r2SCAN+rVV10 gives CuInTeS [Cc] an electron effective mass m_n* (density of states) of 0.084 m₀, an effective density of states in the conduction band at 300 K of 6.1e+17 per cm³, an energy separation to the next conduction band of 1.28 eV, a hole effective mass m_h* of 0.86 m₀, a m_dh* of 1.7 m₀ and a N_V (300 K) of 5.4e+19 per cm³. r2SCAN gives ZrTi4S8 [R-3m] a main component V_zz of the EFG tensor at Zr of 1.53 ×10²¹ V/m², an electric field gradient asymmetry η at the zirconium nucleus of 0.00, a size of the Zr NMR quadrupolar coupling C_Q of 6.50 MHz and a Zr NQR frequency ν_NQR (highest line) of 1.95 MHz. r2SCAN+rVV10 predicts that Sr2OI2 [Ibam] has a main component V_zz of the EFG tensor at Sr of 10.6 ×10²¹ V/m², an electric field gradient asymmetry η at the strontium nucleus of 0.21, a size of the Sr NMR quadrupolar coupling C_Q of 77.8 MHz, a Sr NQR frequency ν_NQR (highest line) of 12.9 MHz, a main component V_zz of the EFG tensor at O of -0.97 ×10²¹ V/m² and an electric field gradient asymmetry η at the oxygen nucleus of 0.85. r2SCAN predicts that Zr3Ti3N [Fd-3m] has a density of states at the Fermi energy of 0.77 per eV per atom. r2SCAN predicts that Sc10RuAl3 [P6_3/mmc] has a plasma energy of 1.62 eV, a √⟨v_F²⟩ of 1.81 ×10⁵ m/s, a figure of merit ρ_0λ of 37.3 ×10⁻¹⁶ Ω m², a min. plasma freq. of 1.56 eV, a plasma frequency along the direction where it is highest of 1.65 eV and a best-axis ρλ of 35.8 ×10⁻¹⁶ Ω m². r2SCAN gives Sc4Rh3Al [P4/mmm] an absorptive part of the interband relative permittivity at 3 eV of 11 and an absorptive part of the interband relative permittivity at 5 eV of 10. r2SCAN+rVV10 predicts that C8H12FeKN8 [C2/c] has a main component V_zz of the EFG tensor at K of 1.84 ×10²¹ V/m², an electric field gradient asymmetry η at the potassium nucleus of 0.81, a size of the K NMR quadrupolar coupling C_Q of 2.68 MHz, a K NQR frequency ν_NQR (highest line) of 1.48 MHz, a main component V_zz of the EFG tensor at Fe of 11.9 ×10²¹ V/m² and an electric field gradient asymmetry η at the iron nucleus of 0.19. r2SCAN+U gives In3CrF6 [Fm-3m] a shortest Cr–F bond length of 1.92 angstrom and a shortest In–F bond length of 2.53 angstrom. r2SCAN predicts that HfZrNi4In2 [P-6m2] has a shortest Ni–Ni distance of 2.50 angstrom, a shortest Ni–In bond length of 2.57 angstrom, a shortest Hf–Ni bond length of 2.71 angstrom and a shortest Zr–Ni bond length of 2.74 angstrom. r2SCAN+U predicts that CaV4O10 [Pmm2] has a maximum local spin magnetic moment μ_spin within a sphere of 0.69 Bohr magnetons and an energy of the lowest competing magnetic order relative to the lowest altermagnetic order of -5.2 meV per magnetic atom. r2SCAN predicts that La5CS4 [I4/m] has a volume-specific absorption cross-section σ_abs/V of a small sphere in H₂O (400–700 nm) of 17 μm²/μm³ and a volume-specific absorption cross-section σ_abs/V of a small sphere in H₂O (700–1350 nm) of 26 μm²/μm³. r2SCAN+rVV10 predicts that K2CuAs [Cmcm] has a 44 component of the elastic stiffness tensor in Voigt notation of 26.3 GPa, a 55 component of the elastic stiffness tensor in Voigt notation of 8.9 GPa and a 66 component of the elastic stiffness tensor in Voigt notation of 4.7 GPa. r2SCAN+rVV10 predicts that CsRb3Ag2Sb2 [Pm] has an electron effective mass m* of 0.42 m₀. r2SCAN+rVV10 gives TlSrPS4 [Pnma] a bulk modulus K of 28 GPa. r2SCAN+rVV10 shifted to the HSE06 gap gives Cu(IO3)2·2H2O [P2_1/c] a long-wavelength limit of the optical refractive index n_∞ of 1.85, a high-frequency dielectric constant of 3.42, a refractive index at a wavelength of 589 nm of 1.88, a birefringence in the long-wavelength limit of 0.190, a birefringence Δn at 589 nm of 0.205 and an Abbe coefficient of 38. r2SCAN+rVV10 gives SrCaY4S8 [R3m] a m* of holes parallel to the (001) plane of 2.9 m₀ and a hole effective mass along the c axis of 0.96 m₀. r2SCAN gives MnFeCoSi [F-43m] a shear modulus of 132 GPa, a Young modulus of 335 GPa, a Poisson ratio of 0.27, a mass per unit volume of 7.63 g/cc, a hydrostatic bulk modulus of 238 GPa and a universal elastic anisotropy index of 0.68. r2SCAN gives Nb3CoAl3Si2 [P-62m] a Nb 4d projected DOS at the Fermi level (states/eV per Nb atom) of 0.67, a Co 3d projected DOS at the Fermi level (states/eV per Co atom) of 0.81, an Al 3p projected DOS at the Fermi level (states/eV per Al atom) of 0.090 and a Si 3p projected DOS at the Fermi level (states/eV per Si atom) of 0.057. r2SCAN predicts that Mg6Zn5Al [Cmmm] has an absorptive part of the interband relative permittivity at 0.5 eV of 108, an absorptive part of the interband relative permittivity at 0.75 eV of 89, an absorptive part of the interband relative permittivity at 1 eV of 59, an absorptive part of the interband relative permittivity at 1.25 eV of 28, an absorptive part of the interband relative permittivity at 1.5 eV of 14 and an absorptive part of the interband relative permittivity at 2 eV of 15. r2SCAN gives gadolinium-155 Mössbauer spectra of Li4GdOsO6 [C2] a Gd IS (vs. SmPd3 source) of 0.44 mm/s, a Gd Mössbauer quadrupole coupling constant e²qQ of 6.33 mm/s, a main component V_zz of the EFG tensor at Gd of 14.4 ×10²¹ V/m² and an electric field gradient asymmetry η at the gadolinium nucleus of 0.11. r2SCAN gives LaCeO2Se [P3m1] a shortest Ce–O bond length of 2.38 angstrom, a shortest La–O bond length of 2.40 angstrom and a shortest Ce–Se bond length of 3.11 angstrom. r2SCAN predicts that Am2Ti2O5S2 [I4/mmm] has a net magnetization of 1.09 μB/atom. r2SCAN+U predicts that Cs3Ag2PuBr9 [P-3m1] has an atomic volume of 35.5 Å3/atom. r2SCAN predicts that MgZr2Cu2 [P4/mbm] has a reflectance at 450 nm of 53 %, a reflectance at 550 nm of 54 %, a reflectance at 633 nm of 58 % and a reflectance at 650 nm of 58 %.